Calculated properties

(100) AgCu2Al4 surface (I4mm, #107), thickness t = 5.5 Å | WC (remark: doubtful: the cells may differ in a second way, such as a distortion that only some of them made, so their differences needn't come from the stated change) | density of states within about 0.2 eV of the Fermi level 0.389 states/eV per atom
KAgRuCl6 (P312, #149), neutral Ag_i center, 27-atom supercell, elemental reference states | PBEsol | defect formation energy -0.28 eV